We ran r²SCAN+rVV10 on a (01-15)-oriented surface of RaSrNBr (R-3m) (remark: may be polar) and found that its surface formation energy is 0.53 J/m^2.
When Ca(VO)2(PO4)2 (Fdd2) is calculated with the RPA on the spins' coupling (on r²SCAN+U's orbitals) (remark: too small to rank the orders), the energy of antiparallel relative to parallel spins in the random phase approximation is 0.0 meV per magnetic atom.
We ran AFQMC on cohesion (with the RPA's size correction) on MgGa2GeN4 (I-42m) and found that its auxiliary-field QMC cohesive energy E_coh is 4.55 eV atom⁻¹ and its correlation share of E_coh is 45.6 %.
When chalcopyrite BeSiAs2 (I-42d) (element: Si) is calculated with r²SCAN, initial state alone, the average Si 2p3/2 binding energy in the initial-state approximation is 99.83 eV and the span of 2p3/2 core-level energies over all silicon sites without final-state effects is 0.00 eV.
We ran r²SCAN on the (111) surface of Cs2LiSbCl6 (Fm-3m) (remark: may be polar) and found that its surface formation energy is 0.32 J/m^2.
When (NO)(BrF4) (I4cm) is calculated with r²SCAN+rVV10, the magnetization M is 0.00 Bohr magnetons per atom.
When PbCuF6 (P-1) is calculated with derived from the RPA on the spins' coupling (on r²SCAN+U's orbitals) (remark: too small to rank the orders), the RPA stabilization energy of the lowest antiferro- or ferrimagnetic order over FM is 0.2 meV per magnetic atom.
We ran r²SCAN+U on FeIrO4 (I41md) and found that its energy gain of the lowest magnetic state found (collinear or noncollinear) over the trial's own order is 0.0 meV per magnetic atom, its stabilisation energy of non-collinear magnetic order at fixed crystal structure is 0.0 meV per magnetic atom, its energy gain of noncollinear order over the lowest collinear state is 0.0 meV per magnetic atom, its energy gain of noncoplanar order over the lowest coplanar or collinear state is 0.0 meV per magnetic atom, its EFM − E_min (minimum over collinear and non-collinear orders) is 44 meV per magnetic atom and its net magnetization μ₀M with unconstrained spin directions is 0.00 T.
When BaSr5O6 (C2/m) is calculated with HSE06, the computed band-gap energy is 4.44 eV.
When KMgP (P4/nmm) is calculated with r²SCAN, the shear modulus of elasticity is 22 GPa and the elastic modulus (E) is 54 GPa.
When yttrium trichloride (C2/m) is calculated with HSE06, the computed band-gap energy is 5.91 eV.
When Cu3AlS4 (I-42m) is calculated with r²SCAN, the bulk modulus is 89 GPa.
We ran r²SCAN on Cs2TaCl6 (Fm-3m) and found that its critical tensile strain εc at peak stress is 24 % and its theoretical tensile strength along a cube axis is 1.72 GPa.
When ScAsO3 (Pnma) is calculated with HSE06, the magnetization M is 0.00 Bohr magnetons per atom.
When Ag2HgSiTe2S2 (C2) is calculated with r²SCAN, the enthalpy of formation is -0.27 eV atom⁻¹.
We ran HSE06 on Sr2(CN2)Cl2 (C2/m) and found that its computed minimum vertical gap between the valence and conduction bands is 5.91 eV.